DFT-HSE06 run on near-interface Si dangling bond (back bonds: 2 Si, 1 O) in SiO2 on Si(001), 1.2 Å into the Si from interface 1, total charge 0, reaction: Si• + H2O → Si-OH + H (remark: one path at one site in one model; the released atom ends up bonded, not free; an end point may not be fully relaxed; more than one step, with one saddle converged; not checked against measurements) finished: backward barrier = 1.24 eV
rev-vdW-DF2//r²SCAN+rVV10 run on bare HfO2(-111) slab of the monoclinic polymorph, reaction MoF6 → MoF5* + F* (dissociative adsorption), cell cross-section 1.31 nm² parallel to the surface (remark: r2SCAN+rVV10 missed its lab check on barriers; a further reaction gives a lower product; a higher saddle may lie on the way; a lower path may exist; the saddle covers only a later part of the step) finished: reverse activation barrier Ea(rev) = 0.00 eV
DFT-HSE06 run on O vacancy near the interface of orthorhombic Hf0.5Zr0.5O2(100) on amorphous SiO2, 5.0 Å into the amorphous SiO2 from interface 1, total charge +1, reaction: Si-H-Si → Si-Si + H on a nearby anion (remark: one path at one site in one model; the end differs between HSE06 and r2SCAN; not checked against measurements) finished: backward barrier = 0.56 eV, EFS − EIS = 0.93 eV
DFT-r2SCAN run on O vacancy near the amorphous SiO2/amorphous InGaZnO4 interface (model 2), 1.2 Å into the amorphous InGaZnO4 from interface 1, total charge +2, reaction: H in the O vacancy + H on a nearby anion → the vacancy + H2 (remark: one path at one site in one model; not checked against measurements) finished: backward barrier = 0.17 eV